DFT results

According to ωB97M-V//PBE0-D3(BJ), the gas-phase reaction Sc(Me-amd)3 → Sc(Me-amd)2 + Me-amd (Me-amd: N,N'-dimethylacetamidinate) (remark: not checked against measurements) has a reaction enthalpy at 298 K of 453.4 kJ/mol.

At the ωB97M-V//ωB97X-D3(BJ) level, the formation of VH(BH₂O)Cl₃ from VOCl₃ and BH₃ via gas-phase addition (remark: not checked against measurements) shows a reaction enthalpy at 298 K of -33.1 kJ/mol, a Gibbs energy of reaction at 100 °C and 1 bar of 12.6 kJ/mol, a Gibbs energy of reaction at 200 °C and 1 bar of 25.4 kJ/mol, a Gibbs energy of reaction at 300 °C and 1 bar of 38.1 kJ/mol and a Gibbs energy of reaction at 400 °C and 1 bar of 50.7 kJ/mol.